DFT results

Formula & Symmetry & Functional & Result \\
\hline
Sr$_{2}$Ge$_{2}$Se$_{5}$ & P2$_{1}$/c & r²SCAN+rVV10 shifted to the HSE06 gap & refractive index at 589 nm at 6° to the c axis 2.88; index of refraction along b at a wavelength of 589 nm 2.90; refractive index at 589 nm nearly normal to the bc plane 2.98 \\
TlCrO$_{4}$F & C2/m & r2SCAN & m$_{h}$* (∥ b) 3.4 m0; effective mass of holes in the [10$\bar{1}$] direction 6.6 m0; effective mass of holes in the [101] direction 9.2 m0 \\
Rb$_{4}$TlLa$_{3}$S$_{8}$ & R$\bar{3}$m & r²SCAN+rVV10 & number of electrons in occupied 4f states per La atom 0.2; La 4f-band center vs. VBM (occupied states) -0.52 eV; number of electrons in occupied 3p states per S atom 4.9; S 3p-band center vs. VBM (occupied states) -0.93 eV \\
Mn$_{3}$RuPt$_{12}$ & P4/mmm & r2SCAN & enthalpy of formation -0.4 eV atom⁻¹ \\
Ca$_{3}$MgCu$_{2}$ & C2/m & r2SCAN & Ca 3d contribution to N(E$_{F}$) in states per eV per Ca atom 0.61; Cu 3d contribution to N(E$_{F}$) in states per eV per Cu atom 0.057 \\
Sc$_{4}$PdZn$_{2}$In & R$\bar{3}$m & r2SCAN & cell volume per atom 19 Å3/atom \\
Ca$_{2}$AmSbO$_{6}$ & Pc & r2SCAN & site-projected magnetic moment of Am 5.39 Bohr magnetons \\
BaNiZn$_{4}$ & Immm & r2SCAN & CIELAB lightness 80; CIELAB a* 2; CIELAB b* 4; C*$_{ab}$ 5 \\